Simulation summary

Ca₂AgSn₂ [P4/mbm] by r2SCAN => reflectance (450 nm) 43 %, reflectance (550 nm) 56 %, reflectance (633 nm) 56 %, reflectance (650 nm) 56 %
CoNi₄Zn₅ [P4/mmm] by r2SCAN => reflectance (450 nm) 44 %, reflectance (550 nm) 55 %, reflectance (633 nm) 61 %, reflectance (650 nm) 62 %
Mg₂HfPd₃ [Cmmm] by r2SCAN => reflectance (450 nm) 39 %, reflectance (550 nm) 50 %, reflectance (633 nm) 60 %, reflectance (650 nm) 63 %
Sc₂Pt₂Si [C2/c] by r2SCAN => reflectance (450 nm) 42 %, reflectance (550 nm) 48 %, reflectance (633 nm) 54 %, reflectance (650 nm) 54 %
Ni₂IrPt [P4/mmm] by r2SCAN => reflectance (450 nm) 73 %, reflectance (550 nm) 75 %, reflectance (633 nm) 76 %, reflectance (650 nm) 77 %
YTa₂Fe₃ [P4/mmm] by r2SCAN => reflectance (450 nm) 51 %, reflectance (550 nm) 52 %, reflectance (633 nm) 54 %, reflectance (650 nm) 54 %
ordered ScMg₀.₂₅Zn₀.₇₅ [R3̄m] by r2SCAN => reflectance (450 nm) 53 %, reflectance (550 nm) 50 %, reflectance (633 nm) 51 %, reflectance (650 nm) 51 %
Ti₂NbZn₂ [P1̄] by r2SCAN => reflectance (450 nm) 55 %, reflectance (550 nm) 56 %, reflectance (633 nm) 56 %, reflectance (650 nm) 56 %